Simulation summary

InGaZnO4 (IGZO) in No. 10, Sn-vacancy pair (Sn_{Ga}–V_{Zn}), ordered-cation model, N↑ − N↓ equivalent to 1 μB at q = +2 and 0 μB at q = +1; DD-r2SCAN (remark: one charge is never the lowest (negative U); such values missed their lab check); emission linewidth at 0 K for electron capture by the +2 charge state 0.59 eV
W-substituted anatase TiO2 with 2 of the Ti atoms replaced and 1 removed in every 16 formula units, most favorable arrangement found, C2 symmetry, no external stress, a ≤ b in the ideal anatase frame; GGA-PBEsol (remark: the same calculation in r2SCAN+rVV10 missed its lab check); wavenumber of the soft transverse optical phonon polarised along a 210 cm^-1; polar soft-mode frequency ωSM along b 210 cm^-1; soft-mode wavenumber along c 319 cm^-1; soft-mode fraction of the ionic dielectric constant along a 0.09; relative contribution of the soft mode to the lattice dielectric constant along b 0.09; soft-mode fraction of the ionic dielectric constant along c 0.49
WN in Pm-3m, Cl migration by the interstitial mechanism, at rest Cl takes a site of N and pushes that atom out, under 1 bar of Cl2, as if the solution stayed dilute and no compound formed; r2SCAN + harmonic transition-state theory (remark: not checked against measurements; the lowest interstitial has a host atom off its site, which may take a high barrier to reach; in the undisturbed crystal it would dissolve less, bind to vacancies much more strongly and perhaps move faster; one saddle of the network is mostly a move of host atoms, with an assumed prefactor; a lower path may have been missed); log10 P (permeability in atoms/m/s, T = 100 °C) -101.4; log10 P (permeability in atoms/m/s, T = 400 °C) -48.7; log10 P (permeability in atoms/m/s, T = 800 °C) -24.3
hydroxylated (111) surface of bixbyite-type In2O3 with a bridging OH coverage of 3.4 nm⁻², N atom (in C8H24N4Ta; bonded to 2 C and Ta; accepting an H bond from O; one of 2 alike) of the adsorbed product of the step O-H* + Ta(NMe2)5 → O-Ta(NMe2)4* + HNMe2, adsorbed at a surface density of 0.56 × 10¹⁴ per cm²; r2SCAN on r2SCAN+rVV10 geometries (remark: the product may have lower forms); ground-state QTAIM charge of N -1.28 e; Bader charge on N in the core-hole state, including the charge of the hole -1.20 e; adsorbate's uptake of Bader electrons in response to core ionisation (overstates the charge transfer) 0.17; full span of initial-state N 1s XPS shifts within the set of like atoms (highest − lowest) 0.11 eV
the reaction Al(iPr-amd)(CH3)2* → Al(iPr-amd)(CH3)* + CH3* on Al/Cu-terminated η2-CuAl(001) (axes b < c < a), iPr-amd: N,N'-diisopropylacetamidinate; harmonic transition-state theory on RPBE//rev-vdW-DF2 (remark: the reactant is unbound in this method, so this means little); log10 k_fwd (s⁻¹) at 200 °C 13.0; log10 k_fwd (s⁻¹) at 300 °C 13.1; log10 k_fwd (s⁻¹) at 400 °C 13.1
(01-12) surface of α-AlF3 at its hexacoordinate site, reaction Al* + F* + CF3COOH(g) → Al(CF3COO)* + HF(g) at a top Al atom (originally bonded to 6 F), periodic surface cell, 1.92 nm² in area; HSE06-D3(BJ)//r2SCAN+rVV10 (remark: not checked against measurements); ΔE of ligand uptake -1.00 eV
amorphous Ga-Zn oxide (Ga:Zn = 1:5), O atom (bonded to 4 Zn; 2.59 Å from the defect) at an O vacancy (charge 0; the missing O was bonded to 4 Zn; nearest metals Zn at 1.3 Å, Zn at 1.7 Å, Zn at 1.8 Å, Zn at 2.9 Å and Zn at 3.5 Å); r2SCAN meta-GGA (remark: not checked against measurements; a learned potential made the glass; with the core hole its sign may differ); initial-state ΔBE(O 1s) vs. the O mean in the defect-free film -0.19 eV; change in the atom's initial-state O 1s binding energy on introducing the defect -0.32 eV
gaseous Mg(NH2)2, name: diamidomagnesium; binary-encounter-Bethe (BEB) theory on G0W0 levels//ωB97X-D3(BJ) (remark: not checked against measurements); total electron-impact ionization cross section at 10 eV 0.361 Å²; total electron-impact ionization cross section at 12 eV 1.01 Å²; total electron-impact ionization cross section at 15 eV 2.21 Å²; total electron-impact ionization cross section at 20 eV 4.26 Å²; total electron-impact ionization cross section at 30 eV 6.80 Å²; total electron-impact ionization cross section at 50 eV 8.70 Å²
bare GaP(110), etch step *GaCl + Cl2(g) → *GaCl-Cl + Cl (on 1 P), where Cl is shared with Ga (Cl2 splitting its Cl-Cl bond; once the site has reacted with 1 Cl2), 1.25 nm² cell; RPBE//r2SCAN+rVV10 (remark: not checked against measurements; a barrierless path may exist; a higher saddle may lie on the way; a lower path may exist; the molecule first splits at other atoms; the saddle covers only a later part of the step); reaction barrier relative to the initial structure of the pathway 0.94 eV; energy of the transition state with respect to the infinitely separated reactants -1.09 eV
diamond cubic Si in Fd-3m, Se on Si's site next to Sn on Si's site, charge +1, spin 1/2, about C3v symmetry, nucleus: Si with 4 Si at 2.35 to 2.36 Å, 3.87 Å from the atom with the most spin, mean of 3 alike; DD-PBE0 on HSE06 geometries (remark: probably depends on the cell's size; the isotropic part lacks core polarization); isotropic HFCC of ²⁹Si -6.99 MHz; ²⁹Si anisotropic hyperfine parameter b (with A∥ = a + 2b) -0.57 MHz
subsurface C interstitial at the Al-terminated NiAl(100) surface, energetically most favourable site up to 2.15 Å into the slab, at 1.5 C atoms per square nanometre; rev-vdW-DF2 (remark: a host atom moved far off its site; metastable, as a structure with a displaced host atom lies lower); lowest of three vibrational eigenfrequencies with only the C atom free to move 394 cm^-1; intermediate frequency among the three frozen-host vibrational modes of the carbon atom 449 cm^-1; ν_max(C) (highest of 3 modes, fixed host) 582 cm^-1
shorted MIM capacitor with a wurtzite Al0.67Sc0.33N(0001) dielectric and Mo(110) electrodes, 8 cation planes thick, ordered alloy with zigzag chains of the rarer cation, bcc Mo strained to fit the film, abrupt single-domain model, with W in place of the metal of the electrode's first plane at its top interface, polarized away from the top interface; TASK on r2SCAN+rVV10 geometries (remark: the same calculation in HSE06 missed its lab check); electron SBH at the interface on the tail side of the polarization vector 1.35 eV; EC − EF at the interface that the polarisation points towards 1.79 eV; hole barrier Φh at the interface with negative bound polarization charge 2.63 eV; Schottky barrier for holes ΦBp (P toward the contact) 2.19 eV